Q: What does DFT (r2SCAN) give for an O atom (bonded to 1 In, 1 Ga and 2 Zn; 3.24 Å from the defect) at an O vacancy (charge 0; the missing O was bonded to 1 Ga and 2 Zn; nearest metals Ga at 1.5 Å, Zn at 1.7 Å, Zn at 2.8 Å, In at 3.1 Å and Ga at 3.6 Å) in amorphous InGaZnO4 of low density (4.75 g/cm³) (remark: such values missed their lab check; a learned potential made the glass; the sign means little, as η is near 1)?
A: The ¹⁷O C_Q is 1.57 MHz and the asymmetry ηQ of the quadrupole coupling tensor is 0.91.

Task: estimate the LAK result for Nb3S4 (P63/m) (r2SCAN structure).
Answer: ρλ along the a axis at constant λ 121 ×10⁻¹⁶ Ω m², ρ₀λ product along c (constant mean free path approximation) 18.6 ×10⁻¹⁶ Ω m² and ratio λ/⟨σ⟩ of mean free path to direction-averaged conductivity (constant λ) 42.7 ×10⁻¹⁶ Ω m²